crystal & symmetry & functional & calculated band gap [eV] \\
\hline
BiAlCl$_{6}$ & No. 14 & HSE06 & 4.90 \\
InSn$_{2}$ICl$_{4}$ & No. 140 & HSE06 & 2.54 \\
Cs2TeO3 & P-3m1 & r²SCAN & 3.87 \\
HgF$_{2}$ (mercuric fluoride) & No. 113 & HSE06 & 2.79 \\
GeAsSe & No. 38 & HSE06 & 0.87 \\
NaNbS$_{6}$ & No. 9 & HSE06 & 2.50 \\
Zn$_{2}$(SeO$_{3}$)Cl$_{2}$ & No. 14 & HSE06 & 5.69 \\
SrAg$_{2}$ZrF$_{8}$ & No. 139 & r²SCAN & 3.18 \\